Task: estimate the r²SCAN+U+rVV10 result for rhombohedral Na<sub>3</sub>Li<sub>3</sub>MnI<sub>8</sub> (space group R-3m).
Answer: Mn spin moment magnitude (with SOC) 4.65 μ_B

Q: What does DFT-r2SCAN give for tetragonal K<sub>2</sub>SrPuF<sub>8</sub> (space group I-4m2)?
A: The Pu spin moment magnitude (with SOC) is 3.47 μ_B and the total spin magnetic moment with spin-orbit coupling is 3.85 μB per formula unit.

Q: What does DFT-r2SCAN give for orthorhombic Nb<sub>4</sub>VW<sub>3</sub> (space group Pmmn)?
A: The V spin moment magnitude (with SOC) is 0.62 μ_B.

Q: What does r²SCAN+rVV10 give for orthorhombic In<sub>2</sub>Pa<sub>2</sub>S<sub>5</sub> (space group Cmce)?
A: The Pa spin moment magnitude (with SOC) is 0.68 μ_B and the total spin magnetic moment with spin-orbit coupling is 1.85 μB per formula unit.

Q: What does r²SCAN+rVV10 give for monoclinic Cs<sub>2</sub>Ce<sub>2</sub>PuS<sub>6</sub> (space group C2/m)?
A: The Ce spin moment magnitude (with SOC) is 0.66 μ_B, the Pu spin moment magnitude (with SOC) is 4.36 μ_B and the total spin magnetic moment with spin-orbit coupling is 5.82 μB per formula unit.

Q: What does DFT-r2SCAN give for Sr3EuIrO6 (space group R-3c)?
A: The Eu spin moment magnitude (with SOC) is 6.12 μ_B.

Q: What does DFT-r2SCAN give for tetragonal TaV<sub>2</sub>Sn (space group P4/mmm)?
A: The V spin moment magnitude (with SOC) is 1.67 μ_B.

Task: estimate the DFT-r2SCAN result for rhombohedral Ca<sub>2</sub>PbOsO<sub>6</sub> (space group R3).
Answer: Os spin moment magnitude (with SOC) 0.85 μ_B and total spin magnetic moment with spin-orbit coupling 1.89 μB per formula unit